Simulation summary

[GGA-PBEsol] GeHfO₆Zn₂ (R3, #146), pressurized to 4 GPa (remark: doubtful): orientationally averaged effective hole mass (harmonic average) = 3.503 mₑ
[GGA-PBEsol] YLuAl2O6 (P-3m1), +2% biaxial strain in the (10-10) plane: orientationally averaged effective hole mass (harmonic average) = 1.240 mₑ, energy difference ΔE with respect to the unstrained lattice = 7.869 meV per atom, direction-averaged in-plane stress σip (positive for tension) = 5.626 GPa
[GGA-PBEsol] ScBiO2Te (I4mm): orientationally averaged effective hole mass (harmonic average) = 0.303 mₑ
[GGA-PBE] AlLu₄NbO₁₀ (Cc, #9), ε_biax = -1.2% in the (100) plane: orientationally averaged effective hole mass (harmonic average) = 5.449 mₑ, energy difference ΔE with respect to the unstrained lattice = 1.796 meV per atom, direction-averaged in-plane stress σip (positive for tension) = -1.696 GPa